orthorhombic ordered PbHg0.5Zn0.5Se2 [#47] / DFT-HSE06 / density of states within about 0.2 eV of the Fermi level 0.190 states/eV per atom